sulfur (S) in C2/m, at 4 GPa | r²SCAN+D3(BJ) | calculated lowest direct bandgap: 1.117 eV
InGaCdO$_4$ in R3m, lattice fixed to that of InGaZnO$_4$ | rVV10 | calculated lowest direct bandgap: 1.127 eV
barium molybdate (BaMoO$_4$) in I4$_1$/a, at 16 GPa | DD-RSH-CAM | calculated lowest direct bandgap: 7.042 eV [expt.: BaMoO4 (scheelite, I41/a) at ambient pressure: optical gap = 4.3 eV (powder, solid-state synthesis at 900 C, crystallite size 154 nm, UV-Vis absorption)]
Mg$_2$SnSi$_2$O$_8$ in C2/m, lattice fixed to that of Mg$_2$SnGe$_2$O$_8$ | evGW0@r²SCAN | calculated lowest direct bandgap: 6.056 eV